With r²SCAN+D4, we obtain for C4H6O2Te2 (P-1) a mh* (harmonic average over directions) of 1.480 mₑ.
Calculations on C12H4F4Cl2O2 (P-1) with r²SCAN+D3(BJ)-ATM yield a mh* (harmonic average over directions) of 2.250 mₑ.